- Al₂PdPtCa (space group P4/nmm), neutral Ca monovacancy, 40-atom cell, from the pure elements: GGA-PBEsol formation energy 3.2 eV
- Al₂CoTa (space group P4/mmm), neutral Co monovacancy, 32-atom cell, from the pure elements: GGA-PBEsol formation energy 1.1 eV